Calculated properties

At the DFT-r2SCAN level, an O atom (bonded to 3 Ga; 3.60 Å from the defect) at interstitial H (charge +1; as a hydroxyl; nearest metals Ga at 2.3 Å, In at 2.6 Å, Ga at 2.7 Å, In at 2.9 Å and In at 2.9 Å) in amorphous In-Ga oxide (In:Ga = 1:5) (remark: such values missed their lab check; a learned potential made the glass) shows a quadrupole coupling C_Q of ¹⁷O of 6.12 MHz and a field-gradient asymmetry η of 0.12.
According to HSE06 on r2SCAN geometries, Si on Ga's site at the P core of the 90° Shockley partial in GaP (F-43m) (Burgers vector 1/6⟨112⟩, line along ⟨110⟩, glide plane (111), core structure: glide set, with the double-period reconstruction, one defect per 15.4 Å of line) (remark: not checked against measurements) has a most stable charge state (at the core, Fermi level at mid-gap) of -1 e and a most stable charge state (in the bulk, Fermi level at mid-gap) of 1 e.
At the r2SCAN+rVV10 on rev-vdW-DF2 geometries level, an ordered monolayer of the aminosilane C15H35NSi (O-H* + R-SiMe2(NMe2) → O-SiMe2R* + HNMe2, R = undecyl) on 4H-SiC(0001), with one OH on each top Si atom (remark: this kind of calculation missed its lab check; on the hexagonally stacked one of this polytype's two terraces; at one density or more, the reference surface relaxed to a lower form) shows a packing density with the lowest energy per molecule (out of 2.04, 2.44 and 3.05) of 2.04 molecules/nm².
According to HSE06 on r2SCAN+rVV10 geometries, rock salt Al0.75Sc0.25N with compensating vacancies on 2.08% of the cation sites and compensating vacancies on 2.08% of the N sites (stress-free, one quasi-random Al35Sc12N47 cell) (remark: the same calculation in r2SCAN+rVV10 missed its lab check) has an energy relative to the wurtzite phase of 124.0 meV per formula unit.
According to DFT-r2SCAN, Br at an interstitial site (Brᵢ) in Mo₃Si (Pm3̄n, #223) (P_Br₂ = 1 bar, solid solution only, compounds not considered) (remark: not checked against measurements; the small cell strains the interstitial, raising its energy) has a log10 of the solubility in Br atoms per host atom (100 °C) of -141.5, a log10 of the solubility in Br atoms per host atom (400 °C) of -80.6 and a log10 of the solubility in Br atoms per host atom (800 °C) of -52.4.
According to PBEsol on HSE06 geometries, N on O's site next to interstitial Cu in α-Al2O3 (R-3c) (charge +3, spin 3/2, about C1 symmetry, nucleus: O with 4 Al at 1.90 to 2.09 Å and 1 Cu at 1.98 Å, 3.9 Å from the atom with the most spin) has an isotropic ¹⁷O hyperfine coupling a of -7.03 MHz, an axial ¹⁷O hyperfine coupling b (A∥ = a + 2b) of -4.99 MHz, a quadrupole coupling eQVzz/h of ¹⁷O of 2.22 MHz and a net spin on the atom (in its Voronoi cell) of 0.081 electrons.
At the r2SCAN ΔSCF on r2SCAN+rVV10 geometries level, a W atom (in C10H24N3W; bonded to 3 N, and to 3 N and Al of the surface) of reacted W(NtBu)2(NMe2)2 (split into C10H24N3W (on Al and N) and C2H6N (on Al)) on clean AlN(101̄0) (coverage = 0.59/nm2) (remark: not checked against measurements; other products may be lower; less sure, as electrons probably drifted into a level that the hole pulls down; less sure for a transition metal in a compound) shows a core-level W 4f7/2 binding-energy shift (relative to W bonded to 4 N in gaseous W(NtBu)2(NMe2)2) of 0.84 eV and a final-state (screening) part of the W 4f7/2 shift (relative to W bonded to 4 N in gaseous W(NtBu)2(NMe2)2) of -1.26 eV.
According to harmonic transition-state theory on RPBE//rev-vdW-DF2, the reaction HfH(cyclo[CCHCHCHCH])(NH)Cl* → HfH(cyclo[CCHCHCHCH])(NH)* + Cl* on Hf/N-terminated HfN(100) has a log10 of the forward rate constant in s⁻¹ (200 °C) of 11.0, a log10 of the forward rate constant in s⁻¹ (300 °C) of 11.2, a log10 of the forward rate constant in s⁻¹ (400 °C) of 11.3 and a log10 of the backward rate constant in s⁻¹ (300 °C, per site at unit coverages) of 7.0.
At the r2SCAN+rVV10 level, a single Pt adatom on Au(100) (remark: this method missed its lab check on metal adatoms) shows an adsorption energy from the free atom (negative if bound) of -4.899 eV.
At the HSE06//r2SCAN+rVV10 level, the removal of one surface atom as GaBr3(g) on clean GaAs(110) surface after uptake of 11.8 Br atoms/nm² (surface unit cell of 1.35 nm²) (remark: not checked against measurements; a rebuilt layer, which a real surface needn't reach; an upper bound) shows a removal energy (at the easiest site found, with any ligands taken from the surface) of 0.22 eV.
According to DFT-r2SCAN, an In atom (with a share of the trapped electrons; neighbours O at 2.15, 2.15, 2.18, 2.21 and 2.45 Å; nearest metal In at 2.86 Å; 2.67 Å from the defect) at interstitial H (charge -1; as a hydroxyl; nearest metals In at 2.4 Å, In at 2.5 Å, In at 2.7 Å, In at 2.9 Å and In at 2.9 Å) in amorphous In₂O₃ (remark: such values missed their lab check, which had only other elements; a learned potential made the glass; it may ionize in a larger cell; metals trap two of the electrons, and in HSE06 such forms are almost never as stable as charge +1; includes a lasting rearrangement of the glass) has a quadrupole coupling C_Q of ¹¹⁵In of 223 MHz and a field-gradient asymmetry η of 0.12.
At the DFT-PBEsol level, Rh_3 cluster on the clean m-ZrO₂(1̄11) surface (most favorable adsorption geometry found, cluster unreacted with the surface) (remark: the same calculation in r2SCAN+rVV10 missed its lab check; rests on an intact structure that is metastable against reacting with the surface) shows a binding energy per atom against isolated adatoms (positive if bound) of 0.86 eV and an energy to detach one atom as an isolated adatom of 0.92 eV.
According to DFT-r2SCAN, C on N's site next to interstitial H in β-Si3N4 (P63/m) (on the N site with 3 Si neighbours at a mean 1.74 Å, net spin 1 μB at charge -1 and 0 μB at charge -2, in a metastable form at charge -2) (remark: one charge is never the lowest (negative U); the pair isn't bound at some charges; such energies were too low in their lab check) has a vertical photoionization energy (electron release from charge -2) of 2.11 eV and a vertical emission energy if radiative (hole capture at charge -2) of 2.88 eV.
According to harmonic transition-state theory on rev-vdW-DF2, the reaction WHCp2* → WH(Cp)* + (Cp)* on W(110) (remark: this method missed its lab check on barriers; an adsorbate's ring lies on the surface, and has nearly left its metal) has a log10 of the forward rate constant in s⁻¹ (200 °C) of 10.3, a log10 of the forward rate constant in s⁻¹ (300 °C) of 10.7 and a log10 of the forward rate constant in s⁻¹ (400 °C) of 11.0.
At the ωB97M-V without VV10//ωB97X-D3(BJ) level, gaseous NiCl2(tmeda) (name: dichloro(tetramethylethylenediamine)nickel) shows a dipole moment of 7.79 D.
At the r2SCAN molecular dynamics level, one impact of a neutral 50 eV Ar atom on α-quartz SiO₂(0001) with a geminal silanol coverage of 9.7 nm⁻² after HF addition at 5.6 nm⁻² (incident along the normal, aimed at a point 0.1 Å from the highest Si atom, on a line that passes 0.63 Å from O 3.1 Å above the top and 0.63 Å from H 2.6 Å above the top, slab at 0 K, at the moment of the greatest force on the projectile) (remark: one trajectory, not a mean) shows a force on the projectile of 35.6 eV/Å, a distance from the projectile to the nearest O atom of 1.48 Å and a depth of the projectile (below the host's highest atom, negative above it) of -4.09 Å.
According to optB88-vdW//rev-vdW-DF2, the reaction CoCp2* → Co(cyclo[CCHCHCHCH])(Cp)* + H* on Co/Si-terminated CoSi(100) precovered with 3.8 I per nm² (1.56 nm² surface supercell) (remark: the same calculation in rev-vdW-DF2 missed its lab check on clean surfaces' barriers; the search may have missed a lower arrangement of the layer) has an activation barrier from the adsorbed reactant of 0.37 eV and an energy of the transition state less that on the clean surface, both relative to the gas of -0.80 eV.
According to LAK ΔSCF on r2SCAN geometries, an O atom (of a hydroxyl; neighbours Ga at 2.01 Å (which has 5 O), In at 2.20 Å (6 O); H at 0.973 Å; 0.97 Å from the defect) at interstitial H (charge -1; as a hydroxyl; nearest metals Ga at 2.4 Å, Ga at 2.6 Å, In at 2.7 Å, Ga at 2.9 Å and In at 2.9 Å) in amorphous In-Ga oxide (In:Ga = 1:2) (remark: a learned potential made the glass; metals trap two of the electrons, and in HSE06 such forms are almost never as stable as charge +1; includes a lasting rearrangement of the glass; without the cell's charged background, about 0.2 eV higher per unit of positive charge) has a core-level O 1s binding-energy shift (relative to its element's mean in the defect-free film) of 1.16 eV.
According to DFT (LDA), polar orthorhombic Hf₀.₅Zr₀.₅O₂ (space group Pca2_1) with 6.25% of the cations replaced by Y and 3.12% by W (fully relaxed, single Zr₁₅Hf₁₄Y₂WO₆₄ SQS) (remark: not checked against measurements) has a mean optical permittivity of 5.37.
At the transition-state theory with Eckart tunneling on r2SCAN-D4//ωB97X-D3(BJ) level, the gas-phase ligand exchange GaF3 + Si(CH3)3(N(CH3)2) → Ga(N(CH3)2)F2 + SiF(CH3)3 (remark: not checked against measurements; overstated, as the saddle lies below the reactants) shows a log10 of the rate constant in cm³ molecule⁻¹ s⁻¹ (100 °C, high-pressure limit) of -9.5, a log10 of the rate constant in cm³ molecule⁻¹ s⁻¹ (200 °C, high-pressure limit) of -9.5, a log10 of the rate constant in cm³ molecule⁻¹ s⁻¹ (300 °C, high-pressure limit) of -9.8 and a log10 of the rate constant in cm³ molecule⁻¹ s⁻¹ (400 °C, high-pressure limit) of -10.5.
According to LAK + Landauer transport, interstitial C at the asymmetric 52.2° grain boundary (3 -4 0)/(2 -11 10) (Σ75) in fcc Ir (site ranked 113 of 160 from the most stable by a learned potential, 0.9 solute atoms per nm²) (remark: the same calculation in r2SCAN missed its lab check on pure metals' clean boundaries) has a specific resistance added to the clean boundary's of 0.062 fΩ m², a specific resistance of 0.678 fΩ m², a mean electron reflection probability (incident from the (3 -4 0) grain) of 57.8 %, a mean electron reflection probability (incident from the (2 -11 10) grain) of 57.1 % and a Landauer conductance per area of 0.8471 ×10¹⁵ S/m².
At the r2SCAN+rVV10//rev-vdW-DF2 level, the reaction CHCHCHCH* → CHCHCH* + CH* on Al-terminated Ni2Al3(10-11) (remark: not checked against measurements) shows a reaction energy (each species adsorbed separately) of -1.69 eV.
At the harmonic transition-state theory on rev-vdW-DF2 level, H₂O₂* → 2 OH* on N(CH₃)₂-precovered Mo(110) (4.5 N(CH₃)₂/nm²) (1.12 nm² surface supercell) (remark: this method missed its lab check on clean surfaces' barriers; the layer rearranges into a higher form than its reference, and a lower one may exist; any barrier to entering the layer is left out; only an estimate, as no saddle converged) shows a log10 of the reaction probability per collision from the gas (300 °C, if the layer doesn't block it) of -0.2.
At the rev-vdW-DF2 level, one Sn adatom on a bare (001)-oriented surface of the tetragonal W₂N polymorph with the β-Mo₂N crystal structure (remark: the surface is metastable, as it has a lower form) shows a distance to the nearest N atom (at the easiest hop's saddle) of 2.53 Å, a height above the clean surface's outermost atom (at the easiest hop's saddle) of 2.04 Å, a Bader charge (at the easiest hop's saddle) of 0.15 e and a magnitude of its Hirshfeld spin moment (at the easiest hop's saddle) of 0.00 μB.